Crystal; Space group; Theory; Hole-band spin splitting [meV]; Valence-band spin-splitting coefficient α [eV Å]; Conduction-band spin splitting [meV]; Coefficient α of the linear-in-k spin splitting in the conduction band [eV Å]
Cs2Ca2P6O18·2H2O; P21/c; r2SCAN+SOC; 0.00; 0.00; 0.00; 0.00